Computed values

Formula; Functional; Remark; Result
HfO2 covered by largely disordered CaPd, with 2 interfacial O atoms per nm²; r²SCAN; a learned potential made the glass; "work function of the separated electrode 3.010 eV; unrelaxed Wad 3.172 J m⁻²"
Zr5Si3 on Si(110), with segregated Mg; r2SCAN with HSE06 band edges; this method failed its lab check; "Schottky barrier Φn 0.52 eV; Schottky barrier Φp 0.60 eV"
P21/c TaON(100) on P-3m1 CaZn2As2(0001); r2SCAN+rVV10 with HSE06 band edges; -; "valence-band edge of TaON above that of CaZn2As2 -2.93 eV; conduction-band edge of TaON above that of CaZn2As2 -1.07 eV"
SrTi0.25Zr0.75O3/Pb0.5Ba0.5HfO3 heterojunction (substrate: SrTi0.25Zr0.75O3(001)); a dielectric-dependent hybrid+SOC; -; "valence-band edge of SrTi0.25Zr0.75O3 above that of Pb0.5Ba0.5HfO3 -0.711 eV; calculated bandgap of SrTi0.25Zr0.75O3 4.709 eV; calculated bandgap of Pb0.5Ba0.5HfO3 4.016 eV"